[PBE] CuCoPtNi (space group Pmmm), -1.5% biaxial strain in the (100) plane (remark: doubtful: it includes the strain energy of another functional's geometry): total energy per atom referenced to zero strain = 21.69 meV atom⁻¹